Computed values

8-formula-unit BaZrO3 perovskite supercell with 1 Si substituted for Zr, stress-free, space group P1, pseudocubic axes a ≤ b ≤ c / DFT (PBEsol) (remark: the same calculation in PBEsol on the r2SCAN+rVV10 structure missed its lab check; its symmetry isn't settled) / ε∞ along a 4.90 / ion-clamped dielectric constant along b 4.91 / high-frequency dielectric constant along c 4.91
orthorhombic NiSi (space group Pnma), interstitial phosphorus diffusion, at rest P takes a site of Si and pushes that atom out, at the highest saddle for diffusion within the (001) plane, P next to 4 Ni and 2 Si, host Ni displaced off the lattice sites / r2SCAN meta-GGA / P Bader charge -1.05 e / P Bader volume 15.2 Å³
vapor-phase ligand metathesis of SnH3(CH3) with AlH3 giving SnH4 and AlH2(CH3) / ωB97X-D3(BJ) / entropy change from separated reactants to the transition state on the singlet potential energy surface at 298 K and 1 bar -140.8 J/(mol K) / change in zero-point energy on going from the free reactants to the singlet transition state 10.9 kJ mol⁻¹
a Ga dangling bond (backed by two As and one O) near the interface of Al2O3 on Ga-terminated GaAs(001), 0.8 Å into the GaAs from interface 1, the upper cation-terminated (001) face of GaAs against Al2O3, total charge 0, reaction: among the atoms of Ga-H + HF, a step that breaks Ga-H, Al-O, Al-O, O-Al and F-H and forms Ga-O, O-Al, O-Al, Al-F, Al-F, Al-O, Al-O and H-H / HISS (remark: one path at one site in one model; a more direct path may be much lower; a doubtful saddle; no saddle lies above both ends; not checked against measurements) / energy of the activated complex (ref. charge-neutral passivated site alone and free HF) 0.79 eV
AB-type thermal ALD process for Ni2Al3 (A = Ni(acac)2, B = Al(C2H5)3) on Ni2Al3(10-11) with Al termination, doses: 10 Pa for 2 s then 100 Pa for 10 s, with 5 s purges, acac: acetylacetonate / a mean-field microkinetic model on r2SCAN+rVV10//rev-vdW-DF2 (worse than guessing on published processes) (remark: this model missed its lab check; the precursor already loosens a ligand as it lands; the model has no sink for the precursor's carbon, so any that stays limits growth; no growth of Ni2Al3, with solid C favoured; that may be false, as this functional puts deposition too far uphill) / net Al GPC at 300 °C 0.00 atoms/nm² / net Ni GPC at 300 °C 0.00 atoms/nm²
4H-SiC, beryllium dopant on a silicon site complexed with an oxygen interstitial (Be_{Si}–O_{i}), 4H polytype, charge -1, spin 1/2, on the quasi-cubic site of Si, about Cs symmetry / HSE06 hybrid DFT / total spin population on the Be atoms 0.00 electrons / total spin population on the C atoms 0.84 electrons / total spin population on the O atoms 0.08 electrons / total spin population on the Si atoms 0.07 electrons
gaseous AlMe2(NHtBu), name: (tert-butylamido)dimethylaluminium / G0W0@ωB97X-D3(BJ)//ωB97X-D3(BJ) (remark: not checked against measurements) / binding energy of occupied level 2, counted from the highest, with levels of like energy grouped 10.0 eV / binding energy of occupied level 3, counted from the highest, with levels of like energy grouped 10.9 eV / binding energy of occupied level 4, counted from the highest, with levels of like energy grouped 11.9 eV / binding energy of occupied level 5, counted from the highest, with levels of like energy grouped 13.0 eV / binding energy of occupied level 6, counted from the highest, with levels of like energy grouped 13.1 eV / binding energy of occupied level 7, counted from the highest, with levels of like energy grouped 13.6 eV
amorphous Ga-Zn-O with Ga:Zn = 1:5, O atom (bonded to 1 Ga and 2 Zn; 3.45 Å from the defect) at an O vacancy (charge +2; the missing O was bonded to 4 Zn; nearest metals Zn at 2.1 Å, Zn at 2.6 Å, Zn at 2.7 Å, Zn at 2.8 Å and Zn at 3.4 Å) / r2SCAN meta-GGA (remark: such values missed their lab check; a learned potential made the glass) / electric quadrupole coupling constant C_Q of the O-17 nucleus 4.54 MHz / quadrupolar asymmetry parameter ηQ 0.77